{"compound": "Gd2Rh6BC", "space_group": "Fm-3m", "method": "MACE-MPA-0 (machine-learned potential)", "lowest optical phonon at the zone centre (negative if imaginary) [cm⁻¹]": 78.08}
{"compound": "Pb6ZnTe7", "space_group": "I4/mmm", "method": "DFT (PBEsol)", "lowest optical phonon at the zone centre (negative if imaginary) [cm⁻¹]": -103.3}
{"compound": "V6MoRh", "space_group": "Cmmm", "method": "SevenNet-l3i5 (machine-learned potential)", "formation energy [eV per atom]": -0.1}
{"compound": "ordered Cd0.2Zn0.8S0.6Se0.4", "space_group": "R3m", "system": "on the lattice of MgZn4S3Se2", "method": "r2SCAN meta-GGA", "static dielectric constant": 9}
{"compound": "Li2GeSeTe", "space_group": "P21/m", "method": "r2SCAN meta-GGA", "density [g/cm³]": 4.108, "mean distance to the nearest neighbour [Å]": 2.570, "lattice constant a [Å]": 6.067, "lattice constant b [Å]": 4.007, "β of the conventional cell [°]": 103.2, "mean distance from the Li site to its first shell of neighbours [Å]": 2.782}
{"compound": "spinel titanium disulfide", "measured": "TiS2 (P-3m1): Debye temperature 234 K (calorimetric, from T^3 term, counting one atom per mole, low-temperature heat capacity)", "method": "r2SCAN meta-GGA", "longitudinal speed of sound in a polycrystal [km/s]": 5.630, "transverse speed of sound in a polycrystal [km/s]": 3.295, "elastic Debye temperature [K]": 403.0}
{"compound": "B19 TiPt", "system": "+3.38% shear strain between [100] and [010]", "method": "HSE06 hybrid DFT", "lowest optical phonon at the zone centre (negative if imaginary) [cm⁻¹]": 74.79}
{"compound": "Ti3Rh", "space_group": "Pm-3n", "method": "PET-OMAD-S (machine-learned potential)", "remark": "doubtful: the cell is unstable against strain in DFT", "longitudinal speed of sound in a polycrystal [km/s]": 5.308, "transverse speed of sound in a polycrystal [km/s]": 2.331, "elastic Debye temperature [K]": 316.2}
{"compound": "MgTaPt2", "space_group": "P4/mmm", "method": "r2SCAN meta-GGA", "elastic constant C13 [GPa]": 134.4, "elastic constant C33 [GPa]": 244.6, "elastic constant C44 [GPa]": 120.2, "Poisson's ratio (Hill average)": 0.279, "longitudinal speed of sound in a polycrystal [km/s]": 4.425, "transverse speed of sound in a polycrystal [km/s]": 2.450}
{"compound": "K2AlTlTe4", "space_group": "I-42m", "method": "r2SCAN meta-GGA", "lattice constant a [Å]": 8.694, "lattice constant c [Å]": 7.288, "density [g/cm³]": 4.943, "mean distance to the nearest neighbour [Å]": 2.932}
{"compound": "MgWRh2", "space_group": "P4/mmm", "method": "PET-OMat-S (machine-learned potential)", "elastic constant C44 [GPa]": 112.8, "Poisson's ratio (Hill average)": 0.271, "longitudinal speed of sound in a polycrystal [km/s]": 5.000, "transverse speed of sound in a polycrystal [km/s]": 2.801, "elastic Debye temperature [K]": 375.6}
{"compound": "Y3TaO7", "space_group": "Cmcm", "method": "rVV10", "remark": "doubtful: it includes the strain energy of another functional's geometry", "formation energy [eV per atom]": -3.7}
{"compound": "ordered Sn0.5Ge0.2Si0.3", "space_group": "R3m", "system": "at 2 GPa", "method": "rev-vdW-DF2", "density of states within about 0.2 eV of the Fermi level [states/eV per atom]": 0.175}
{"compound": "Ba2GaTaO6", "space_group": "P4/mmm", "method": "r2SCAN meta-GGA", "elastic constant C33 [GPa]": 216.6, "elastic constant C44 [GPa]": 113.3, "Poisson's ratio (Hill average)": 0.236, "longitudinal speed of sound in a polycrystal [km/s]": 6.263, "transverse speed of sound in a polycrystal [km/s]": 3.682, "elastic Debye temperature [K]": 512.7}
{"compound": "ScTiNi2", "space_group": "P4/mmm", "method": "HSE06 hybrid DFT", "remark": "doubtful: it includes the strain energy of another functional's geometry", "formation energy [eV per atom]": -0.4}
{"compound": "lutetium", "space_group": "P63/mmc", "system": "+1% biaxial strain in the (11-20) plane", "measured": "unstrained Lu (P63/mmc): band gap 0 eV (a metal, no gap)", "method": "MS2", "calculated band gap [eV]": 0.0}